Calculated properties

Task: estimate the PBEsol result for Sc₆CuAuIn₄ in I4/mmm, No. 139 ((001) plane strained biaxially by +3%, remaining dimensions unchanged).
Answer: lowest zone-centre optic mode frequency (negative when imaginary) -34.67 1/cm

Q: What does Tersoff (force field) give for zinc-blende GaAs (sheared by +2.25% between the [110] and [001] axes)?
A: The lowest zone-centre optic mode frequency (negative when imaginary) is 348.4 1/cm.

Q: What does HISS give for W₂Ta in Cmcm, No. 63?
A: The lowest zone-centre optic mode frequency (negative when imaginary) is 130.4 1/cm.

Q: What does PBEsol give for Ti₅WZn₂ in I4/mmm, No. 139?
A: The lowest zone-centre optic mode frequency (negative when imaginary) is 79.19 1/cm.

Task: estimate the PBEsol result for Y3SiC in Pm-3m (on the lattice of Sc3SiC).
Answer: lowest zone-centre optic mode frequency (negative when imaginary) 137.4 1/cm

Q: What does PBEsol give for Ba2VO4 in I4/mmm?
A: The lowest zone-centre optic mode frequency (negative when imaginary) is 101.0 1/cm.

Q: What does GAM give for Cu₂InGaSe₄ in I4̄, No. 82 (+2% uniaxial deformation along [110])?
A: The lowest zone-centre optic mode frequency (negative when imaginary) is 56.34 1/cm.

Task: estimate the SOGGA result for Ca₆Mg₂O in Fm3̄m, No. 225.
Answer: lowest zone-centre optic mode frequency (negative when imaginary) 43.28 1/cm

Q: What does r2SCAN+D3(BJ) give for BiTlSe₃ in R3m, No. 160?
A: The lowest zone-centre optic mode frequency (negative when imaginary) is 28.14 1/cm.

Task: estimate the MACE-MPA-0 (machine-learned potential) result for FeCoSi₂ in P4/mmm, No. 123.
Answer: lowest zone-centre optic mode frequency (negative when imaginary) 222.8 1/cm

Task: estimate the r2SCAN result for ZnMg₃S₃Se in R3m, No. 160 ((112̄0) plane strained biaxially by +1.5%).
Answer: lowest zone-centre optic mode frequency (negative when imaginary) 45.06 1/cm, mean high-frequency relative permittivity 4.287 and long-wavelength index of refraction (isotropic average) 2.071

Task: estimate the MACE-MPA-0 (machine-learned potential) result for LaZn₂Ga₃ in P6/mmm, No. 191.
Answer: lowest zone-centre optic mode frequency (negative when imaginary) 43.08 1/cm

Q: What does PBEsol give for LiCuGa₂Se₂S₂ in C2, No. 5 ((010) plane strained biaxially by +2.4%, remaining dimensions unchanged)?
A: The lowest zone-centre optic mode frequency (negative when imaginary) is 73.36 1/cm.

Q: What does PBEsol give for TiNbVW in F4̄3m, No. 216 ((001) plane strained biaxially by -1.5%)?
A: The lowest zone-centre optic mode frequency (negative when imaginary) is 160.2 1/cm.

Task: estimate the r2SCAN+D4 result for BaMg₂As₂O₈ in R3̄, No. 148.
Answer: lowest zone-centre optic mode frequency (negative when imaginary) 83.75 1/cm, mean high-frequency relative permittivity 3.008, long-wavelength index of refraction (isotropic average) 1.734 and Δn (ne − no) -0.017

Q: What does r2SCAN give for BaRuAs in P4/nmm, No. 129 ((001) plane strained biaxially by +2%)?
A: The lowest zone-centre optic mode frequency (negative when imaginary) is 62.01 1/cm.

Q: What does HSE06 give for BeIn₂SnAs₂P₂ in C2, No. 5 (P = 3 GPa)?
A: The lowest zone-centre optic mode frequency (negative when imaginary) is 72.96 1/cm.

Task: estimate the vdW-DF2 result for ZrRuCl₆ in P31m, No. 157.
Answer: lowest zone-centre optic mode frequency (negative when imaginary) 51.30 1/cm

Task: estimate the MACE-MPA-0 (machine-learned potential) result for Be₂Si₂PSb₃ in C2, No. 5.
Answer: lowest zone-centre optic mode frequency (negative when imaginary) 81.24 1/cm

Task: estimate the HSE06 result for CdLaAuGa in F-43m.
Answer: lowest zone-centre optic mode frequency (negative when imaginary) 76.56 1/cm

Q: What does PET-MAD-S 1.6 (machine-learned potential) give for Ni3AgAu2In6 in R-3 (+4.5% biaxial strain in the (0001) plane)?
A: The lowest zone-centre optic mode frequency (negative when imaginary) is 44.49 1/cm.

Q: What does PET-OMat-S (machine-learned potential) give for RhNi₄Al₅ in P4/mmm, No. 123?
A: The lowest zone-centre optic mode frequency (negative when imaginary) is 86.94 1/cm.

Q: What does r2SCAN give for CdHg₄Se₃Te₂ in Imm2, No. 44 ((001) plane strained biaxially by +0.8%)?
A: The lowest zone-centre optic mode frequency (negative when imaginary) is 14.16 1/cm.

Q: What does HSE06 give for Hf₃TiRh₂ in P4mm, No. 99?
A: The lowest zone-centre optic mode frequency (negative when imaginary) is 64.62 1/cm.